First-principles data

Calculations on thallium(III) iodate (R-3) with r2SCAN+rVV10 yield a linear pressure coefficient of Eg of 32.8 meV/GPa, a calculated bandgap volume deformation potential αV of -1.25 eV, a calculated direct-gap volume deformation potential aV of -1.38 eV and a bulk modulus of 38.1 GPa. Calculations on Bi2InTaO7 (Imma) with r2SCAN meta-GGA yield a linear pressure coefficient of Eg of -6.5 meV/GPa, a calculated bandgap volume deformation potential αV of 1.04 eV, a calculated direct-gap volume deformation potential aV of 1.04 eV and a bulk modulus of 161 GPa. Calculations on Ge2P2S6 (Pc) with r2SCAN+rVV10 yield a linear pressure coefficient of Eg of -79.5 meV/GPa, a calculated bandgap volume deformation potential αV of 1.23 eV, a calculated direct-gap volume deformation potential aV of 0.89 eV and a bulk modulus of 15.4 GPa. With r2SCAN+rVV10, we obtain for C34H20F4O2 (P-1) a linear pressure coefficient of Eg of -70.8 meV/GPa, a calculated bandgap volume deformation potential αV of 0.90 eV, a calculated direct-gap volume deformation potential aV of 0.96 eV and a bulk modulus of 12.7 GPa. Calculations on MgZn2TeO6 (C2/c) with r2SCAN meta-GGA yield a linear pressure coefficient of Eg of 41.1 meV/GPa, a calculated bandgap volume deformation potential αV of -6.02 eV, a calculated direct-gap volume deformation potential aV of -5.43 eV and a bulk modulus of 147 GPa. With r2SCAN+rVV10, we obtain for C2H3CuN4 (P21/c) a linear pressure coefficient of Eg of -86.4 meV/GPa, a calculated bandgap volume deformation potential αV of 2.26 eV, a calculated direct-gap volume deformation potential aV of 1.64 eV and a bulk modulus of 26.1 GPa. With r2SCAN meta-GGA, we obtain for BaLaSi4N7 (P63mc) a linear pressure coefficient of Eg of 40.9 meV/GPa, a calculated bandgap volume deformation potential αV of -6.77 eV, a calculated direct-gap volume deformation potential aV of -6.52 eV and a bulk modulus of 165 GPa. Calculations on MgCo4(P2O7)4 (P1) with r2SCAN+U yield a linear pressure coefficient of Eg of -69.1 meV/GPa, a calculated bandgap volume deformation potential αV of 3.68 eV, a calculated direct-gap volume deformation potential aV of 2.92 eV, a d ln μ/d ln V of the magnetic moment μ of 0.31 and a bulk modulus of 53.2 GPa.